Calculated properties

| crystal | space group | method | ΔE_f [eV per atom] |
|---|---|---|---|
| Sr12Ca4BiAs3Te10 | #166 | r2SCAN+rVV10 | -1.79 |